Mg<sub>7</sub>NiO<sub>8</sub> (magnesium nickel oxide) in #123 by DFT-HSE06 -> net moment 0.00 μB per atom